DFT results

According to RPA@PBEsol//r2SCAN+rVV10, MoF6 on fluorinated α-Al2O3(0001) with 15.3 bridging F/nm² (molecular adsorption, coverage 0.73 nm⁻²) (remark: not checked against measurements) has an adsorption energy (negative if bound) of -0.18 eV. According to r2SCAN+rVV10, acetylacetone (enol) adsorbed on bare monoclinic HfO2(001) (molecular adsorption, coverage 0.95 nm⁻²) (remark: the surface is metastable, as it has a lower form; at best metastable, as a reacted form is lower in r2SCAN+rVV10; a bond of the surface opens) has an adsorption energy (negative if bound) of -2.82 eV.